First-principles data

[DFT (r2SCAN)] tetragonal FeZn (#129): heat of formation = 0.03 eV per atom